Computed values

[HSE06] HfRu2TiO8 in Cmm2: calculated band gap = 0.00 eV